First-principles data

Hf3Zr2S2Se8 in Cm, monoclinic, two-dimensional (2D) nanosheet, 1 layer thick | HSE06+D3(BJ) | calculated minimum vertical band gap: 1.396 eV | direction-averaged hole mass mh (harmonic mean): 0.207 m0